{"compound": "Nb-Pt-Au compound Nb6PtAu", "space_group": "Pm-3", "method": "DFT-PBEsol", "density of states within about 0.4 eV of the Fermi energy [states/eV per atom]": 1.062, "Hill shear modulus [GPa]": 86.44, "modulus of elasticity (Hill average) [GPa]": 228.8, "VRH Poisson's ratio": 0.323, "polycrystalline P-wave velocity [km s⁻¹]": 5.374, "shear sound speed (polycrystalline) [km s⁻¹]": 2.745}
{"compound": "ordered Ta0.25Nb0.75N", "space_group": "P-6m2", "system": "neutral vacancy on the nitrogen sublattice (next to 4 Nb and 2 Ta), cell size N_atoms = 24", "method": "DFT-PBE", "density of states within about 0.4 eV of the Fermi energy [states/eV per atom]": 0.262}
{"compound": "tetragonal zirconium trialuminide", "system": "neutral zirconium-on-aluminum antisite (site 1 of 3), cell size N_atoms = 40", "method": "rev-vdW-DF2", "density of states within about 0.4 eV of the Fermi energy [states/eV per atom]": 0.365}
{"compound": "TaNb2V3N6", "space_group": "Amm2", "method": "DFT-PBE", "density of states within about 0.4 eV of the Fermi energy [states/eV per atom]": 0.308}
{"compound": "hafnium tantalum carbide HfTa2C3", "space_group": "P2/m", "system": "substitutional silicon on the carbon site (site 2 of 4), 16.7% Si substitution", "method": "PW91", "density of states within about 0.4 eV of the Fermi energy [states/eV per atom]": 0.303}
{"compound": "MnFe", "space_group": "Pm-3m", "system": "neutral Fe vacancy, 32-atom cell", "method": "DFT (LDA)", "density of states within about 0.4 eV of the Fermi energy [states/eV per atom]": 1.513, "spin polarisation of the electronic states near the Fermi level [%]": 43.95, "M_tot per cell [Bohr magnetons]": 43.34, "largest local spin magnetic moment μ_spin [Bohr magnetons]": 1.554}
{"compound": "CoWP", "space_group": "Pnma", "method": "r2SCAN+rVV10", "density of states within about 0.4 eV of the Fermi energy [states/eV per atom]": 0.554}
{"compound": "A7 antimony", "system": "substitutional germanium, 12.5% Ge substitution", "method": "revPBE+D3(BJ)", "remark": "doubtful", "density of states within about 0.4 eV of the Fermi energy [states/eV per atom]": 0.340}